First-principles data

At the r²SCAN level, triclinic Rh5BF18 in P-1 shows a mass per unit volume of 5.15 g/cc and a cohesive energy E_c of 4.05 eV atom⁻¹.